Computed values

At the optB88-vdW level, the hafnium titanium nitride HfTi2N3 (space group P-1, #2) shows a mean density of states in a window of roughly ±0.4 eV centred on E_F of 0.422 states/eV per atom.

At the r²SCAN+SOC level, In substituting for Sn in Nb3Mo3SnGe (space group R3) (1 in 4) shows a mean density of states in a window of roughly ±0.4 eV centred on E_F of 0.466 states/eV per atom.

According to DFT-PBEsol, a ruthenium atom occupying an iridium lattice site in Sc2IrAg intermetallic (space group P4/mmm, #123) (1 of 8 replaced) has a mean density of states in a window of roughly ±0.4 eV centred on E_F of 0.612 states/eV per atom.

According to DFT (LDA), a neutral boron interstitial defect in copper zinc germanide Cu9Zn2Ge (space group P4/mmm, #123) (48-atom supercell) has a mean density of states in a window of roughly ±0.4 eV centred on E_F of 0.258 states/eV per atom.

At the DFT-HSE06 level, N substituting for C (site 1 of 8) in NbSi3C4 (space group Pm) (1 in 16) shows a mean density of states in a window of roughly ±0.4 eV centred on E_F of 0.148 states/eV per atom.

At the HSE12s level, the chromium tantalum niobium carbide CrTa2NbC4 (space group R3m, #160) shows a mean density of states in a window of roughly ±0.4 eV centred on E_F of 0.216 states/eV per atom, a degree of spin polarisation around E_F of -11.31 % and a largest local magnetic moment (spin contribution) of 2.655 Bohr magnetons.

At the DFT-HSE06 level, a magnesium atom occupying an indium lattice site in Sr3Ag9In2 intermetallic (space group C2/m, #12) (1 of 4 replaced) shows a mean density of states in a window of roughly ±0.4 eV centred on E_F of 0.369 states/eV per atom.

At the BEEF-vdW level, O substituting for N (site 4 of 4) in Hf5TiN6 (space group P2/m) (1 in 12) shows a mean density of states in a window of roughly ±0.4 eV centred on E_F of 0.349 states/eV per atom.

At the SCAN level, a manganese atom occupying a vanadium lattice site (site 2 of 3) in V5Cr intermetallic (space group Cmmm, #65) (20% Mn doping) shows a mean density of states in a window of roughly ±0.4 eV centred on E_F of 0.912 states/eV per atom.

At the DFT-r2SCAN level, a neutral La-on-In antisite in LaPd9In2 (space group P4/mmm) (24-atom cell) shows a mean density of states in a window of roughly ±0.4 eV centred on E_F of 0.452 states/eV per atom.

According to DFT-r2SCAN, a boron atom occupying a carbon lattice site in Nb3SiC (space group Cmcm, #63) (1 of 6 replaced) has a mean density of states in a window of roughly ±0.4 eV centred on E_F of 0.405 states/eV per atom.

According to DFT-r2SCAN, neutral aluminum on the magnesium site (site 2 of 2) in Mg3Ag12Al intermetallic (space group P4/mmm, #123) (32-atom supercell) has a mean density of states in a window of roughly ±0.4 eV centred on E_F of 0.297 states/eV per atom.